When TaCrNi (Amm2) is calculated with r2SCAN, the enthalpy of formation is -0.08 eV atom⁻¹.